DFT results

Crystal; Space group; System; Method; Remark; Surface energy [J/m2]; observed
cadmium orthostannate (0 1 0); Pbam; film thickness 14.9 Å; PBEsol; -; 0.95; -
AsGaInP (0 1 0); Pmc21; film thickness 21.5 Å; PW91; doubtful: it includes the strain energy of another functional's geometry; 0.48; -
BiS2Sb3Te4 (0 1 0); Cm; film thickness 6.3 Å; PET-OMAD-S (machine-learned potential); doubtful: the cells may differ in a second way, such as a distortion that only some of them made, so their differences needn't come from the stated change; 0.41; -
nickel (1 1 1); -; film thickness 18.0 Å; SevenNet-l3i5 (machine-learned potential); -; 1.93; Ni (Fm-3m): mean surface energy 2.385 J/m² (high temperature, printed temperature unit doubtful)
AsNbPTa (11-20); P3m1; film thickness 5.1 Å; PBE; -; 1.94; -
GeSiCSn; P3m1; (11-20) surface, 5.6 Å film; PBEsol; -; 1.07; -
Fe3Mn2 (1 0 0); C2/m; film thickness 6.9 Å; MEAM (force field); -; 1.93; -
Au3Sc (0001); P63/mmc; film thickness 7.2 Å; r2SCAN; doubtful: it includes the strain energy of another functional's geometry; 1.19; -
GaHgO4Sc (11-20); R3m; film thickness 6.7 Å; LDA; doubtful: it includes the strain energy of another functional's geometry; 0.93; -
C3Hf2Ta (10-10); P-3m1; film thickness 8.3 Å; PBEsol; -; 3.92; -
molybdenum phosphide (11-20); P-6m2; film thickness 9.7 Å; PBE; -; 2.40; -
hafnium orthosilicate (0 1 0); Cmmm; film thickness 6.6 Å; MACE-MPA-0 (machine-learned potential); -; 0.90; -
C3Hf2Zr (0 0 1); Immm; film thickness 4.9 Å; PBE; doubtful: it includes the strain energy of another functional's geometry; 3.77; -
Al4As2PSb (0 1 0); Cm; film thickness 4.1 Å; LDA; doubtful: it includes the strain energy of another functional's geometry; 0.69; -
AlAs2In2P (11-20); P3m1; film thickness 4.2 Å; PBEsol+D3; doubtful: it includes the strain energy of another functional's geometry; 0.69; -
Rh2O3(II)-type aluminium oxide (1 0 0); -; film thickness 7.1 Å; SevenNet-l3i5+D3(BJ) (machine-learned potential); -; 1.73; Al2O3 (phase not stated): mean surface energy 0.905 J/m² (polycrystal)
NbRh (1 1 0); P4/mmm; film thickness 10.0 Å; r2SCAN; -; 2.60; -
tellurium trioxide (11-20); R-3c; film thickness 12.6 Å; PBE+D4; doubtful: it includes the strain energy of another functional's geometry; 1.17; -
zinc-blende gallium(III) nitride (1 1 0); -; film thickness 6.4 Å; r2SCAN; doubtful: it includes the strain energy of another functional's geometry; 2.15; -
anti-ThCr2Si2-type BiCe2O2 (1 0 1); -; film thickness 7.7 Å; PBE; -; 0.80; -
CoFe (1 0 0); Cmmm; film thickness 8.3 Å; LDA; doubtful: it includes the strain energy of another functional's geometry; 3.16; -
Al2CuPt (1 0 0); P21; film thickness 4.7 Å; PBEsol; -; 1.26; -
PtSi2Zr (1 0 0); Pmn21; film thickness 8.2 Å; BLYP; doubtful: it includes the strain energy of another functional's geometry; 0.54; -
IrCo2; P-3m1; (11-20) surface, 6.6 Å film; MACE-MPA-0 (machine-learned potential); -; 2.42; -
gamma-molybdenum monocarbide (11-20); P-6m2; film thickness 7.3 Å; PBEsol; doubtful: it includes the strain energy of another functional's geometry; 3.80; -
NiAl; R-3m; (11-20) surface, 8.1 Å film; PET-OMat-S (machine-learned potential); -; 1.62; -
ordered Mo0.75W0.25Si2 (0 1 0); Immm; film thickness 7.9 Å; PBEsol; doubtful: it includes the strain energy of another functional's geometry; 2.58; -
BiMg (11-20); P-6m2; film thickness 5.5 Å; PBEsol; -; 0.49; -
indium(III) phosphide (1 1 0); -; film thickness 4.2 Å; PBE; -; 0.46; surface energy 0.86 J/m² ((110) face, fracture surface energy)
BaSSe (0 1 0); Cc; film thickness 9.8 Å; PBEsol+D3(BJ); doubtful: it includes the strain energy of another functional's geometry; 0.75; -
MgO; Fm-3m; (110) surface, 9.0 Å film; MACE-MPA-0 (machine-learned potential); -; 2.01; MgO (Fm-3m): surface energy 1.2 J/m² (single crystal, solid-vapour)
ordered InP0.5As0.5 (11-20); R3m; film thickness 8.6 Å; LDA; doubtful: it includes the strain energy of another functional's geometry; 0.70; -